Computed values

formula & case & method & average length of the stretching bonds [Å] & Cartesian interatomic force constant along the bond [eV/Å²] \\
\hline
otherwise H-covered Si(110) & band of the Si-H stretch of SiH bonded to three Si (2 modes per cell) beside the reacting site before the step SiH3Cl(g) → SiH3* + Cl* (at two bonded surface atoms (bare Si and bare Si)), 1.3 nm² cell & r²SCAN+rVV10 & 1.495 & 15.8 \\